Calculated properties

According to PBE against the same mixture, BaLiHTe (P3m1, #156) (compare: mixture) has an energy above the competing phase assemblage with the Perdew-Burke-Ernzerhof functional of 15 meV per atom.